crystal, system, theory, remark, ΔE_B(Zr 3d5/2) relative to the substrate line [eV]
clean monoclinic ZrO2(-111) slab, "surface Zr atom (bonded to 6 O, and to C of the adsorbate; 0.9 Å below the adsorbate-free surface's top heavy atom) beside intact adsorbed GaEt3, 0.75 nm⁻² coverage", HSE06 ΔSCF on r2SCAN+rVV10 geometries, "its lab check passed, but had no case like this; less sure for a transition metal in a compound", 0.06